First-principles data

Bis(ethylcyclopentadienyl)ruthenium adsorbed on a full inhibitor layer of benzoic acid (bound by PhCOOH → C7H5O2* + ½ H2; 1.9 per nm²), less one molecule per cell, on bare Ru(0001) (1.57 nm² cell, gas at 10 Pa) was studied in transition-state theory on r2SCAN+rVV10 (remark: not checked against measurements; the inhibitors move aside, over an unknown barrier; with estimated vibrations), where its log10 θ$_{eq}$ of the intact molecule at 250 °C, neglecting reactions equals 0.0.

Tris(dimethylamino)silane adsorbed on a full inhibitor layer of aniline (bound by aniline → C6H6N* + ½ H2; 5.4 per nm²) on bare Cu(111) surface (lateral cell area 1.48 nm², under 10 Pa of gas) was studied in transition-state theory on r2SCAN+rVV10 (remark: not checked against measurements; with estimated vibrations), where its log10 θ$_{eq}$ of the intact molecule at 250 °C, neglecting reactions equals -10.9.

Dicarbonyl(cyclopentadienyl)cobalt adsorbed on a full inhibitor layer of bis(dimethylamino)dimethylsilane (bound by SiMe2(NMe2)2 + H* → SiC4H12N* + C2H7N; 2.1 per nm²) on amorphous SiO$_2$ surface with an OH density of 4.1 nm⁻² (lateral cell area 1.45 nm², under 10 Pa of gas) was studied in transition-state theory on HSE06-D3(BJ)//r2SCAN+rVV10 (remark: not checked against measurements; one patch of a glass that a learned potential made; the slab has a lower form; with estimated vibrations), where its log10 θ$_{eq}$ of the intact molecule at 250 °C, neglecting reactions equals -7.7.

Within transition-state theory on rev-vdW-DF2//r2SCAN+rVV10, TiBr4 adsorbed on a full inhibitor layer of butanethiol (bound by BuSH → C4H9S* + ½ H2; 5.6 per nm²), less one molecule per cell, on TiN(100) (clean surface) (lateral cell area 1.78 nm², under 10 Pa of gas) (remark: not checked against measurements; the reference layer relaxed to a lower form; with estimated vibrations) is found to have a log10 θ$_{eq}$ of the intact molecule at 400 °C, neglecting reactions of -10.7.

Bis(ethylcyclopentadienyl)ruthenium adsorbed on a full inhibitor layer of (dimethylamino)trimethylsilane (bound by SiMe3(NMe2) → SiC3H9* + C2H6N*; 0.8 per nm²) on bare noncrystalline HfO$_2$ (lateral cell area 1.19 nm², under 10 Pa of gas) was studied in transition-state theory on optB88-vdW//r2SCAN+rVV10 (remark: not checked against measurements; one patch of a glass that a learned potential made; with estimated vibrations), where its log10 θ$_{eq}$ of the intact molecule at 250 °C, neglecting reactions equals -2.7.

Tetrakis(dimethylamido)zirconium adsorbed on a full inhibitor layer of butanethiol (bound by BuSH → C4H9S* + ½ H2; 6.1 per nm²) on bare W(110) surface (lateral cell area 1.48 nm², under 10 Pa of gas) was studied in transition-state theory on rev-vdW-DF2//r2SCAN+rVV10 (remark: not checked against measurements; with estimated vibrations), where its log10 θ$_{eq}$ of the intact molecule at 250 °C, neglecting reactions equals -11.8.

MoO2Cl2 adsorbed on a full inhibitor layer of (dimethylamino)dimethyl(3,3,3-trifluoropropyl)silane (bound by SiMe2(C2H4CF3)(NMe2) + H* → SiC5H10F3* + C2H7N; 1.8 per nm²) on amorphous Al$_2$O$_3$ surface with an OH density of 7.2 nm⁻² (lateral cell area 1.11 nm², under 10 Pa of gas) was studied in transition-state theory on rev-vdW-DF2//r2SCAN+rVV10 (remark: not checked against measurements; one patch of a glass that a learned potential made; the slab has a lower form; with estimated vibrations), where its log10 θ$_{eq}$ of the intact molecule at 400 °C, neglecting reactions equals -10.6.